DFT results

Crystal & Case & Method & Remark & Result \\
\hline
chlorinated m-HfO₂(-111) with 9.2 Cl/nm² & reaction Hf(tfac)* + Cl* + Htfac(g) → Hf(tfac)2* + HCl(g) (tfac = trifluoroacetylacetonate) at a top Hf atom (originally bonded to 4 O and 3 Cl), surface area of 1.31 nm² per cell & ωB97M-V//r2SCAN+rVV10 & not checked against measurements; includes the strain of a crowded layer; may include a rearrangement of the surface & reaction energy of the ligand uptake step -0.68 eV \\
the gas-phase reaction SiMe3(hfac) → SiMe3 + hfac & hfac: hexafluoroacetylacetonato & ωB97M(2)//PBE0-D3(BJ) & not checked against measurements & BDE_298 452.2 kJ/mol \\
amorphous In-Ga-Zn oxide (In:Ga:Zn = 4:2:3) & O atom (neighbours Ga at 1.90 Å (which has 5 O), Ga at 1.93 Å (5 O), Zn at 1.95 Å (4 O), In at 2.28 Å (6 O)), defect-free, quenched sample 1, 1 eV broadening, energy scale calibrated to ZnO's measured peak & LAK with a full core hole on r2SCAN geometries & not checked against measurements; a learned potential made the glass & cross section at the 1st of 2 maxima in the O K-edge NEXAFS spectrum 1.14 Mb; O K-edge absorption cross section at the 2nd of 2 peaks 0.93 Mb \\
wurtzite Zn₀.₉₁₇Cd₀.₀₈₃O, 180° domain wall, (11-20) wall plane & inversion domain boundary of armchair type, one random atomic arrangement on 240 sites, no configurational averaging & r2SCAN on r2SCAN+rVV10 geometries & not checked against measurements & domain wall formation energy per unit area 182 mJ/m²; mean domain-wall motion barrier (rigid planar wall, one step) 129 mJ/m² \\
free-standing 2H-MoSe₂ monolayer with Hf at the Mo site & - & HSE06 hybrid DFT & a lower bound, as the guest's own compounds aren't counted; not checked against measurements & E_f(q = 0), Mo-rich, μ_Hf = μ(hcp Hf) -0.43 eV; E_f(q = 0), Se-rich, μ_Hf = μ(hcp Hf) -2.74 eV \\
cyclo[C(CCH₂)CHCH(O)CHCH](ads) + O(ads) → cyclo[C(CCH)CHCH(O)CHCH](ads) + OH(ads) on Ru(10-11) & - & harmonic transition-state theory on rev-vdW-DF2 & this method missed its lab check on barriers & log10 k_fwd (s⁻¹ per site, unit coverages) at 200 °C -0.7; log10 k_fwd (s⁻¹ per site, unit coverages) at 300 °C 1.7; log10 k_fwd (s⁻¹ per site, unit coverages) at 400 °C 3.3; log10(k_rev/s⁻¹) at 300 °C, per site at unit coverages 3.1 \\
surface reaction HCN_ads → CN_ads + H_ads on NiSi(111), Ni/Si termination & - & harmonic transition-state theory on RPBE//rev-vdW-DF2 & - & 200 °C forward rate constant, log10(k/s⁻¹) -0.9; 300 °C forward rate constant, log10(k/s⁻¹) 1.7; 400 °C forward rate constant, log10(k/s⁻¹) 3.5; log10(k_rev/s⁻¹) at 300 °C, per site at unit coverages -0.1; log10 of the reactive sticking probability at 300 °C -4.6 \\
amorphous InGaZnO4 of low density (5.53 g/cm³) & O atom (bonded to 2 In, 1 Ga and 1 Zn; 2.66 Å from the defect) at an O vacancy (charge 0; the missing O was bonded to 1 In, 1 Ga and 2 Zn; nearest metals In at 1.9 Å, Zn at 2.0 Å, Zn at 2.2 Å, Ga at 2.3 Å and Zn at 3.6 Å) & r2SCAN meta-GGA & not checked against measurements; a learned potential made the glass; with the core hole its sign may differ & initial-state O 1s core-level binding energy shift relative to the O average in the defect-free film 0.51 eV; initial-state O 1s core-level binding energy shift relative to the same atom in the defect-free structure 0.35 eV \\
glassy Sc₂O₃ & reaction Sc-O + H2O → Sc-OH + H-O of one molecule with one Sc-O bond, at one 2.11 Å bond picked for a low transition state and for a low product, with the attacked Sc bonded to 6 O, and the leaving O to 4 Sc at angles of 101°, 104° and 113° to the bond & PBE0-D3(BJ) on r2SCAN+rVV10 geometries & barely checked against measurements; a learned potential made the glass; probably about 0.2 eV too low, to judge by coupled cluster on molecules; the search is unsure in glasses with a metal; the attacked bond doesn't fully break & ETS (vs. free gas + empty glass) -0.05 eV; activation energy relative to the molecule's lowest-energy state next to the bond 0.65 eV \\
gas-phase ion-pair formation e⁻ + SnCl3(acac) → SnCl2(acac)⁺ + Cl⁻ + e⁻ & acac: acetylacetonato & r2SCAN-D4//ωB97X-D3(BJ) & not checked against measurements & 0 K thermochemical threshold energy 6.58 eV \\
otherwise H-covered InN(0001) & reaction NH2* + H* → NH* + H2(g) (elimination from an adsorbed fragment; the group's H leaves with the other site's H) at two neighbouring top atoms (In-NH2 and In-H), H on three top atoms in four, 1.30 nm² cell & transition-state theory on HSE06-D3(BJ)//r2SCAN+rVV10 & not checked against measurements; the surface rearranged as it relaxed & log10[k(400 °C)/s⁻¹] -0.4; log10[k(550 °C)/s⁻¹] 2.1; log10[k(700 °C)/s⁻¹] 3.8 \\
Cu substituting for Ni at the Σ3 (112)[1-10] symmetric tilt grain boundary in CsCl-type NiAl & boundary loaded with 1.24 solute atoms per nm² & r2SCAN meta-GGA & not checked against measurements & minimum E_seg with respect to an equivalent bulk NiAl site (negative if bound) -0.15 eV \\